Relaxed structures from a DFT study of an O vacancy near the interface of amorphous SiO2 on monolayer MoS2

They can include metastable forms and reference structures, such as a clean host or a free molecule. Learned potentials proposed many of the starting structures, and made any amorphous part.

A reaction's end (H8Mo16O85S32Si41), relaxed in r2SCAN+rVV10:
182
Lattice="12.6898 0 0 0 10.9897 0 0 0 22.2049" pbc="T T T"
S 0.737 0.043 1.544
S 3.905 0.045 1.54
S 7.078 0.043 1.539
S 10.255 0.036 1.536
S 2.322 2.799 1.54
S 5.5 2.793 1.539
S 8.673 2.787 1.538
S 11.844 2.792 1.537
S 0.741 5.544 1.548
S 3.91 5.538 1.55
S 7.085 5.533 1.546
S 10.263 5.535 1.547
S 5.497 8.283 1.549
S 8.673 8.287 1.544
S 2.336 8.282 1.583
S 11.837 8.278 1.551
Mo 0.74 1.876 3.097
Mo 3.911 1.88 3.091
Mo 7.085 1.874 3.096
Mo 10.257 1.87 3.094
Mo 2.326 4.624 3.107
Mo 5.497 4.619 3.102
Mo 8.676 4.615 3.098
Mo 11.844 4.623 3.099
Mo 0.734 7.367 3.114
Mo 3.919 7.361 3.114
Mo 7.092 7.368 3.098
Mo 10.252 7.366 3.104
Mo 2.324 10.128 3.109
Mo 5.493 10.123 3.099
Mo 8.665 10.112 3.095
Mo 11.841 10.114 3.1
S 10.244 0.033 4.638
S 3.908 0.063 4.649
S 11.844 2.794 4.638
S 0.732 0.05 4.662
S 7.081 0.046 4.655
S 2.326 2.788 4.656
S 5.498 2.787 4.655
S 8.675 2.783 4.656
S 0.734 5.534 4.668
S 3.915 5.53 4.667
S 7.09 5.533 4.654
S 10.253 5.531 4.656
S 2.327 8.29 4.667
S 5.508 8.284 4.652
S 8.666 8.284 4.659
S 11.835 8.286 4.665
H 4.86 9.038 6.868
O 10.913 1.415 7.167
H 11.882 6.772 7.297
O 4.661 9.827 7.383
H 10.749 0.522 7.489
O 10.986 3.985 7.72
H 10.25 8.336 7.743
O 11.06 6.674 7.79
O 9.718 9.15 7.791
O 0.569 2.602 7.878
O 7.257 9.948 8.033
Si 11.623 2.543 8.07
Si 5.739 10.3 8.488
O 5.474 0.893 8.739
Si 10.898 5.301 8.668
O 3.043 1.945 8.792
Si 8.424 9.078 8.758
O 7.978 7.552 9.076
Si 1.502 2.196 9.154
O 9.396 5.359 9.278
Si 4.502 1.921 9.519
O 5.082 3.418 9.502
O 6.601 5.428 9.569
O 11.374 2.235 9.662
O 12.171 5.209 9.684
O 0.859 0.811 9.753
Si 8.047 6.123 9.813
O 5.564 9.494 9.877
O 8.724 9.734 10.203
O 1.324 3.345 10.303
O 2.029 5.809 10.27
Si 5.368 4.74 10.401
O 11.159 10.715 10.431
Si 12.104 1.033 10.477
Si 0.767 4.84 10.606
O 3.868 7.605 10.572
Si 3.477 6.087 10.972
Si 4.579 8.962 11.023
O 9.076 1.184 11.135
O 4.382 1.528 11.084
Si 9.673 10.656 11.085
O 3.445 10.086 11.31
O 8.178 6.099 11.432
O 5.821 4.398 11.934
O 10.654 5.86 11.938
O 12.425 1.449 12.01
Si 3.738 0.474 12.121
O 9.145 3.635 12.145
O 0.365 5.051 12.18
Si 9.208 5.253 12.342
O 6.965 2.149 12.38
Si 8.588 2.128 12.359
O 5.487 8.74 12.357
O 0.753 10.059 12.495
O 3.254 5.967 12.596
O 9.742 10.084 12.604
O 2.363 1.127 12.657
O 12.543 7.609 12.69
Si 11.981 6.097 12.828
Si 0.839 0.647 12.883
Si 6.072 3.3 13.082
O 4.775 0.073 13.306
Si 0.722 8.745 13.431
Si 5.788 9.813 13.543
O 7.307 10.336 13.548
O 2.239 8.186 13.643
O 9.049 1.347 13.726
O 4.694 2.762 13.744
Si 8.856 10.712 13.822
O 8.969 5.563 13.899
Si 2.831 6.706 13.969
O 6.934 3.887 14.335
O 0.457 0.849 14.43
O 11.513 5.946 14.382
O 1.646 5.945 14.808
O 4.16 6.809 14.902
O 0.105 9.239 14.865
Si 10.018 6.034 15.029
O 5.532 9.089 14.955
O 9.365 10.112 15.215
Si 4.129 2.828 15.264
O 2.882 3.814 15.283
O 9.453 7.486 15.466
Si 0.319 10.693 15.566
O 3.654 1.372 15.768
Si 4.827 7.939 15.841
Si 6.844 3.666 15.938
Si 1.827 4.814 15.962
O 5.273 3.42 16.263
O 10.034 5.019 16.286
Si 9.293 8.883 16.259
O 7.677 2.344 16.403
O 0.543 3.916 16.436
O 1.692 10.676 16.412
O 11.812 0.169 16.503
O 3.678 8.652 16.731
O 7.468 4.912 16.777
O 5.941 7.353 16.883
Si 2.721 0.804 16.959
O 7.89 9.06 17.078
O 2.408 5.506 17.315
O 10.549 8.911 17.256
Si 8.95 4.915 17.484
O 9.654 1.08 17.594
O 1.921 2.015 17.664
Si 8.441 2.104 17.826
Si 0.652 3.024 17.816
Si 11.214 0.801 17.855
Si 6.697 8.351 17.94
O 3.661 0.04 18.026
Si 3.881 9.427 18.143
O 12.015 2.177 18.175
O 9.069 3.529 18.307
O 9.242 6.155 18.45
O 5.476 9.28 18.529
O 0.009 8.477 18.703
Si 11.188 9.07 18.73
H 6.854 0.847 18.82
Si 2.127 5.256 18.911
O 7.419 1.608 18.975
O 1.018 4.058 19.008
O 11.314 10.672 19.035
O 2.753 8.839 19.138
O 7.435 7.762 19.253
H 4.031 4.162 19.353
O 1.548 6.573 19.615
Si 8.925 7.208 19.638
Si 1.334 8.173 19.605
O 3.502 4.892 19.681
O 10.133 8.303 19.712
O 8.875 6.524 21.094
O 0.934 8.758 21.053
H 8.075 6.066 21.368
H 1.584 8.697 21.765

A reaction's end (H9Mo16O85S32Si41, net moment 1 μB), relaxed in HSE06+D3(BJ):
183
Lattice="12.6898 0 0 0 10.9897 0 0 0 22.2049" pbc="T T T"
S 0.739 0.086 1.563
S 3.907 0.088 1.561
S 7.079 0.085 1.558
S 10.257 0.078 1.554
S 2.323 2.841 1.561
S 5.5 2.835 1.56
S 8.673 2.828 1.557
S 11.845 2.833 1.556
S 0.743 5.584 1.567
S 3.91 5.579 1.57
S 7.085 5.574 1.565
S 10.265 5.576 1.565
S 2.337 8.325 1.602
S 5.497 8.325 1.568
S 8.674 8.329 1.56
S 11.839 8.319 1.568
Mo 0.741 1.918 3.097
Mo 3.912 1.922 3.093
Mo 7.087 1.916 3.096
Mo 10.258 1.912 3.092
Mo 2.326 4.665 3.107
Mo 5.498 4.661 3.102
Mo 8.677 4.657 3.096
Mo 11.845 4.665 3.098
Mo 0.735 7.409 3.11
Mo 3.919 7.403 3.112
Mo 7.093 7.41 3.095
Mo 10.254 7.408 3.101
Mo 2.325 10.17 3.108
Mo 5.495 10.165 3.099
Mo 8.666 10.154 3.092
Mo 11.842 10.155 3.096
S 0.732 0.091 4.641
S 3.909 0.104 4.631
S 7.084 0.087 4.633
S 10.246 0.073 4.615
S 2.326 2.829 4.637
S 5.5 2.829 4.636
S 8.676 2.826 4.635
S 11.844 2.836 4.617
S 0.734 5.577 4.646
S 3.916 5.571 4.647
S 7.092 5.576 4.633
S 10.254 5.574 4.633
S 2.326 8.331 4.645
S 5.51 8.325 4.628
S 8.668 8.326 4.634
S 11.836 8.328 4.641
H 4.885 9.049 6.799
O 10.849 1.465 7.145
H 11.876 6.788 7.29
H 10.722 0.559 7.432
O 4.64 9.796 7.351
O 10.984 4.009 7.737
H 10.196 8.283 7.735
O 0.542 2.584 7.838
O 11.053 6.688 7.773
O 9.661 9.093 7.77
O 7.22 9.926 8.019
Si 11.601 2.555 8.054
Si 5.703 10.293 8.455
O 5.434 0.889 8.683
Si 10.891 5.33 8.669
O 3.025 1.983 8.783
Si 8.385 9.066 8.754
Si 1.476 2.204 9.118
O 7.93 7.557 9.131
O 9.391 5.392 9.277
Si 4.483 1.901 9.505
O 11.369 2.222 9.64
O 5.09 3.384 9.551
O 6.602 5.396 9.607
O 0.854 0.814 9.721
O 12.164 5.266 9.682
Si 8.034 6.118 9.839
O 5.514 9.518 9.854
O 1.258 3.358 10.249
O 8.713 9.769 10.166
O 2.041 5.798 10.277
Si 5.371 4.708 10.443
O 11.154 10.719 10.425
Si 12.106 1.029 10.456
Si 0.755 4.859 10.591
O 3.919 7.559 10.558
O 4.363 1.434 11.045
Si 3.486 6.061 10.989
Si 4.587 8.932 11.013
O 9.08 1.193 11.14
Si 9.665 10.664 11.068
O 3.421 10.006 11.345
O 8.184 6.077 11.454
H 3.105 3.607 11.941
O 12.443 1.434 11.987
O 5.828 4.387 11.979
O 10.653 5.858 11.955
Si 3.726 0.412 12.111
O 9.17 3.628 12.177
O 0.361 5.056 12.167
O 5.532 8.739 12.322
Si 8.609 2.124 12.376
O 6.991 2.158 12.417
Si 9.217 5.245 12.365
O 0.74 10.039 12.508
O 3.253 6.012 12.61
O 9.721 10.068 12.575
O 2.365 1.082 12.654
O 12.532 7.601 12.722
Si 11.982 6.088 12.837
Si 0.835 0.627 12.875
Si 6.1 3.299 13.127
O 4.776 0.044 13.29
Si 0.707 8.738 13.458
Si 5.803 9.799 13.523
O 7.312 10.338 13.559
O 9.075 1.325 13.726
O 2.213 8.177 13.697
O 4.737 2.742 13.794
Si 8.864 10.695 13.81
O 8.982 5.561 13.919
Si 2.827 6.707 13.997
O 0.443 0.849 14.414
O 6.953 3.893 14.377
O 11.524 5.914 14.388
O 1.667 5.911 14.83
O 4.16 6.804 14.917
O 5.538 9.065 14.924
O 0.094 9.252 14.881
Si 10.038 6.021 15.044
O 9.387 10.086 15.191
Si 4.166 2.82 15.308
O 2.908 3.789 15.312
O 9.493 7.475 15.482
Si 0.331 10.707 15.563
O 3.709 1.367 15.823
Si 4.843 7.936 15.834
Si 6.866 3.67 15.977
Si 1.853 4.788 15.986
O 5.297 3.431 16.303
O 10.049 5.017 16.307
Si 9.317 8.877 16.255
O 7.69 2.345 16.438
O 1.721 10.689 16.375
O 11.848 0.186 16.522
O 0.573 3.892 16.465
O 3.705 8.655 16.726
O 7.494 4.908 16.817
O 5.962 7.355 16.869
Si 2.743 0.788 16.977
O 7.909 9.053 17.061
O 2.429 5.482 17.336
O 10.561 8.924 17.263
Si 8.979 4.906 17.513
O 9.682 1.084 17.6
O 1.934 1.985 17.687
Si 8.47 2.099 17.848
Si 0.679 3.004 17.844
Si 11.237 0.803 17.872
Si 6.719 8.348 17.925
O 3.653 0.01 18.053
Si 3.898 9.403 18.148
O 12.039 2.172 18.208
O 9.1 3.519 18.326
O 9.276 6.131 18.491
O 5.496 9.266 18.524
O 0.022 8.481 18.72
Si 11.202 9.07 18.735
H 6.896 0.838 18.851
Si 2.144 5.246 18.929
O 7.463 1.593 19.004
O 1.056 4.033 19.033
O 11.327 10.669 19.044
O 2.775 8.792 19.131
O 7.461 7.757 19.231
H 4.072 4.205 19.377
O 1.534 6.556 19.614
Si 8.942 7.209 19.648
Si 1.348 8.157 19.61
O 3.521 4.913 19.707
O 10.148 8.302 19.711
O 8.866 6.559 21.114
O 0.98 8.744 21.061
H 8.062 6.12 21.393
H 1.626 8.66 21.769

A reaction's end (H9Mo16O85S32Si41, net moment 1 μB), relaxed in HSE06+D3(BJ):
183
Lattice="12.6898 0 0 0 10.9897 0 0 0 22.2049" pbc="T T T"
S 2.565 2.731 1.486
S 5.742 2.726 1.487
S 8.915 2.719 1.483
S 12.086 2.724 1.481
S 0.984 5.476 1.485
S 4.153 5.469 1.491
S 7.323 5.463 1.492
S 10.502 5.472 1.484
S 2.575 8.22 1.515
S 5.742 8.22 1.488
S 8.917 8.231 1.49
S 12.074 8.215 1.495
S 0.979 10.971 1.493
S 4.15 10.97 1.487
S 7.325 10.967 1.487
S 10.499 10.961 1.485
Mo 0.982 1.812 3.024
Mo 4.154 1.813 3.02
Mo 7.329 1.809 3.024
Mo 10.5 1.806 3.021
Mo 8.918 4.55 3.02
Mo 2.567 4.559 3.028
Mo 5.738 4.553 3.028
Mo 12.086 4.559 3.017
Mo 0.976 7.302 3.029
Mo 4.16 7.296 3.028
Mo 7.336 7.302 3.017
Mo 10.493 7.302 3.026
Mo 8.91 10.05 3.025
Mo 12.084 10.05 3.026
Mo 2.568 10.061 3.033
Mo 5.738 10.057 3.024
S 12.086 2.734 4.543
S 5.754 8.213 4.544
S 2.568 2.725 4.562
S 5.741 2.722 4.563
S 8.917 2.721 4.561
S 0.975 5.47 4.564
S 4.154 5.468 4.567
S 7.333 5.469 4.557
S 10.497 5.466 4.553
S 2.567 8.22 4.562
S 8.909 8.216 4.561
S 12.079 8.216 4.565
S 0.977 10.974 4.568
S 4.154 10.983 4.558
S 7.325 10.97 4.563
S 10.493 10.96 4.55
H 4.915 8.644 6.676
O 11.005 1.482 7.099
H 11.892 6.788 7.096
O 4.562 9.342 7.231
H 10.768 0.62 7.443
O 11.04 4.051 7.642
O 11.147 6.728 7.698
H 10.165 8.279 7.703
O 9.589 9.058 7.747
O 0.607 2.708 7.893
Si 11.664 2.616 8.028
O 7.092 9.767 8.001
Si 5.526 9.935 8.377
O 5.12 0.494 8.573
Si 10.951 5.369 8.578
Si 8.321 9.014 8.739
O 3.046 2.102 8.869
O 7.879 7.506 9.132
Si 1.497 2.317 9.198
O 9.498 5.458 9.229
O 6.908 5.046 9.363
Si 4.486 1.656 9.476
O 5.475 2.921 9.481
O 11.365 2.297 9.611
O 0.847 0.911 9.748
O 12.093 5.247 9.701
Si 8.1 6.05 9.762
O 5.333 9.127 9.757
Si 5.621 4.405 10.128
O 8.657 9.795 10.115
O 1.283 3.476 10.331
Si 12.069 1.088 10.439
O 11.086 10.799 10.363
O 1.699 6.076 10.563
Si 0.596 4.896 10.709
O 4.037 7.195 10.924
O 4.327 1.188 11.009
Si 9.599 10.707 11.02
O 8.988 1.226 11.124
H 3.595 4.655 11.118
Si 4.593 8.688 11.097
Si 3.086 5.99 11.397
O 8.095 6.046 11.382
O 3.405 9.75 11.427
O 5.801 4.313 11.775
O 12.389 1.437 11.986
O 10.526 5.954 12.018
Si 3.667 0.218 12.108
O 9.084 3.656 12.196
O 0.13 4.95 12.277
O 5.659 8.727 12.316
Si 8.534 2.145 12.383
Si 9.101 5.277 12.374
O 6.914 2.138 12.471
O 9.683 10.103 12.527
O 2.31 0.933 12.595
O 0.572 10.004 12.562
Si 0.759 0.597 12.875
Si 11.841 6.069 12.94
O 12.492 7.545 12.898
Si 5.964 3.316 13.039
O 2.853 6.034 12.988
O 4.709 10.943 13.324
Si 5.83 9.785 13.529
Si 0.556 8.775 13.604
O 7.296 10.414 13.555
O 9.072 1.356 13.711
O 4.55 2.822 13.685
Si 8.857 10.728 13.787
O 8.81 5.615 13.916
O 2.075 8.324 13.978
O 6.757 3.968 14.305
Si 2.635 6.851 14.344
O 0.413 0.894 14.415
O 11.353 5.869 14.473
O 5.636 9.018 14.924
O 12.569 9.359 14.969
Si 9.852 6.022 15.078
O 4.072 6.892 15.093
Si 3.954 2.895 15.202
O 9.363 10.096 15.164
O 2.718 3.913 15.255
O 1.516 6.141 15.284
O 9.356 7.492 15.524
Si 0.178 10.821 15.612
O 3.428 1.469 15.743
Si 6.671 3.716 15.904
Si 4.849 8.033 15.915
O 5.109 3.434 16.209
Si 1.783 4.829 16.191
O 9.806 5.006 16.326
Si 9.269 8.92 16.262
O 7.539 2.42 16.38
O 11.678 0.4 16.502
O 1.527 10.777 16.498
O 0.457 4.003 16.651
O 3.73 8.884 16.705
O 7.246 4.969 16.762
Si 2.58 0.904 16.997
O 5.912 7.483 17.02
O 7.894 9.16 17.114
O 10.553 8.96 17.224
Si 8.704 4.968 17.508
O 2.536 5.277 17.559
O 9.525 1.211 17.653
O 1.803 2.077 17.782
Si 8.249 2.167 17.829
Si 11.081 0.918 17.901
O 3.579 0.184 18.041
Si 0.547 3.083 18.005
Si 6.69 8.522 18.014
Si 3.877 9.59 18.15
O 11.894 2.256 18.33
O 8.783 3.607 18.371
O 9.006 6.232 18.434
O 5.476 9.496 18.549
H 6.643 0.841 18.711
O -0.001 8.598 18.739
Si 11.158 9.129 18.71
O 7.203 1.591 18.913
O 11.202 10.731 19.017
Si 2.085 5.232 19.129
O 2.764 8.904 19.097
O 0.927 4.079 19.227
O 7.408 7.974 19.353
O 1.513 6.655 19.586
Si 8.863 7.29 19.649
Si 1.344 8.258 19.594
O 10.125 8.316 19.67
H 3.787 4.07 19.993
O 3.341 4.91 20.091
O 8.871 6.575 21.085
O 1.029 8.837 21.062
H 8.115 6.057 21.368
H 1.712 8.735 21.731
